Q: What does DFT (PBEsol) give for YRu2Si2 (space group I4/mmm) (at 8 GPa)?
A: The average DOS within approximately ±0.2 eV of the Fermi level is 0.502 states/eV per atom.

Q: What does DFT (PBE) give for Ga$_{2}$In$_{2}$PSbAs$_{2}$ (space group C2, no. 5) (under an applied pressure of 4 GPa) (remark: doubtful: the gap is so narrow that the bands may be inverted)?
A: The electron effective mass m* is 0.02 m_0.

Task: estimate the DFT (PBE) result for PbCo$_{4}$Fe$_{2}$Si (space group R-3m, no. 166) (ε$_{biax}$ = +0.5% in the (0001) plane).
Answer: lattice parameter a 4.060 Å, unit-cell parameter c 21.44 Å, mass density 9.484 g/cc, average nearest-neighbor distance 2.378 Å, shortest Si nearest-neighbour distance 2.256 Å and maximum first-shell bond length around silicon 2.454 Å

Task: estimate the GW (G0W0 from PBE) result for ZnSiN$_{2}$ (space group R3m, no. 160).
Answer: computed smallest direct gap 1.973 eV